Simulation summary

Sb8Te9 in R-3m by r2SCAN+rVV10 -> mass density 6.37 g/cm^3, energy relative to the most stable decomposition products -2 meV atom⁻¹, cohesive energy (E_coh) 2.76 eV atom⁻¹, density of states at the Fermi level 0.01 per eV per atom
zincite (ZnO) by DFT-r2SCAN -> shear modulus μ 42 GPa, Young's modulus of elasticity 115 GPa; vs observed: shear modulus = 46.8 GPa (zincite, single crystal, 298 K), Young's modulus = 124 GPa (wurtzite)
Sn(SCN)2 in P-1 by r2SCAN+rVV10 -> mass density 2.87 g/cm^3, energy relative to the most stable decomposition products 357 meV atom⁻¹, cohesive energy (E_coh) 4.81 eV atom⁻¹
CdI2-type TiTe2 by G₀W₀@r2SCAN -> G0W0 electron lifetime at 2 eV 3.1 fs, mean free path for inelastic scattering of 2 eV electrons at the G0W0 level 0.8 nm, mean free path for inelastic scattering of 5 eV electrons at the G0W0 level 1.7 nm, quasihole lifetime at 2 eV from one-shot GW 7.2 fs, hole IMFP at 2 eV (G0W0) 3.23 nm
Cs2Re2S5 in R-3c by r2SCAN+rVV10 with the gap of HSE06, with independent particles -> imaginary refractive index k of the film at 193 nm 1.09, n_film(193 nm) 2.02
La3CuGeSe7 in P6_3 by AMSET without the carriers' screening of phonons (r2SCAN's bands fitted to HSE06's, with spin-orbit coupling) -> Fröhlich scattering fraction for electrons in the impurity-free crystal at 900 K 96 %, n-type power factor anisotropy at 900 K (AMSET, best-axis peak over worst-axis value at the same doping) 4.3, AMSET-calculated best-axis power factor (PF) at 900 K, maximized over electron concentration 10.6 μW/(cm K²), electrical conductivity at an electron concentration of 10¹⁹ cm⁻³ and 900 K (AMSET) 7 S/cm, electron mobility at n = 10¹⁹ cm⁻³ and 900 K (AMSET) 4 cm² V⁻¹ s⁻¹
Li4Co3Fe3Sb2O16 in P1 by r2SCAN+rVV10, calibrated -> antimony-121 chemical isomer shift 7.44 mm/s
VPd6Al in Fm-3m by DFT-r2SCAN -> atomic volume 14.5 Å^3/atom
Ca3HgO4 in Pmmn by DFT-r2SCAN -> mass density 4.86 g/cm^3, energy relative to the most stable decomposition products 149 meV atom⁻¹, cohesive energy (E_coh) 4.68 eV atom⁻¹
Li5NbO5 in C2/m by DFT-HSE06 -> calculated Eg^dir 4.88 eV, mass density 3.26 g/cm^3, energy relative to the most stable decomposition products 6 meV atom⁻¹
orthorhombic RhSi by time-dependent r2SCAN -> main peak position of the TDDFT energy-loss function 22.6 eV
chalcopyrite MgSnSb2 by DD-RSH-CAM with spin-orbit coupling -> calculated bandgap energy 0.92 eV
InSb3S6 in Cmc2_1 by r2SCAN+rVV10 -> ΔHf -0.33 eV atom⁻¹
CaPd2Si in Pnma, (211) surface by DFT-r2SCAN -> work function 3.77 eV
Gd3CuO6 in P-1, temperature: 300 by Boltzmann equation in r2SCAN+U -> mean relative phonon linewidth at 300 K (BTE, r2SCAN+U) 2.55 %, proportion of κ_lat due to intermode phonon tunnelling at 300 K (Boltzmann transport, r²SCAN+U) 12.73 %
MgO in Fm-3m, temperature: 300 by DFT-HSE06 -> HSE06 κph(300 K) along the crystallographic c axis from the Peierls–Boltzmann equation 54.32 W/m·K; vs observed: thermal conductivity = 37 W/(m K) (magnesia, 298 K)